According to r²SCAN+rVV10, the rubidium iron sulfide RbFeS2 (#15) has a compression modulus of 23 GPa.
At the r2SCAN meta-GGA level, AgAuGa2O4 (P-6m2) shows a compression modulus of 169 GPa.
According to r2SCAN meta-GGA, the Y-Ni-Al compound Y2Ni2Al (#71) has a compression modulus of 96 GPa.
According to r²SCAN+rVV10, AlSiTe3 (#162) has a compression modulus of 30 GPa.
According to r2SCAN meta-GGA, the scandium nickel germanide Sc5Ni2Ge (#140) has a compression modulus of 87 GPa.
At the r2SCAN meta-GGA level, Ca3ZnAl3Sn2 (P-62m) shows a compression modulus of 54 GPa.
At the r2SCAN meta-GGA level, NiZr2S4 (Cm) shows a compression modulus of 78 GPa.
At the r²SCAN+rVV10 level, C12H16CoN6O2S2 (#2) shows a compression modulus of 14 GPa.
At the r2SCAN meta-GGA level, the La-Ag-Ga-Al compound LaAgGa2Al4 (#123) shows a compression modulus of 82 GPa.
According to r2SCAN meta-GGA, the Ni-Ir-Pd-Al compound Ni2IrPdAl4 (#166) has a compression modulus of 189 GPa.
According to r²SCAN+U, the potassium cobalt oxide K6Co2O7 (#14) has a compression modulus of 39 GPa.
According to r2SCAN meta-GGA, Hf4GeSi (#124) has a compression modulus of 144 GPa.
According to r²SCAN+rVV10, C5H5ON3 (#2) has a compression modulus of 17 GPa.
At the r2SCAN meta-GGA level, the Sc-Mg-Zn compound ScMg3Zn8 (#156) shows a compression modulus of 80 GPa.
At the r2SCAN meta-GGA level, the Hf-Ti-In compound HfTi2In (#123) shows a compression modulus of 102 GPa.
At the r²SCAN+rVV10 level, Cu2Ga2Te3Se (C2) shows a compression modulus of 61 GPa.
At the r2SCAN meta-GGA level, Y2ScCuAl3Ge2 (#38) shows a compression modulus of 92 GPa.
According to r2SCAN meta-GGA, the Y-Ag-Sn compound Y6Ag5Sn (#71) has a compression modulus of 71 GPa.
According to r2SCAN meta-GGA, the Ba-Pt-Au compound Ba8PtAu3 (#21) has a compression modulus of 15 GPa.
At the r2SCAN meta-GGA level, Y5BiP6 (C2/m) shows a compression modulus of 89 GPa.
According to r2SCAN meta-GGA, the Mn-Ag-Au compound MnAg2Au (#139) has a compression modulus of 113 GPa.
According to r2SCAN meta-GGA, the Ca-Cu-Zn compound CaCuZn (#62) has a compression modulus of 57 GPa.
At the r2SCAN meta-GGA level, SrC2O4·H2O (#2) shows a compression modulus of 33 GPa.
According to r²SCAN+U, the barium yttrium iron oxide Ba2YFeO5 (#36) has a compression modulus of 75 GPa.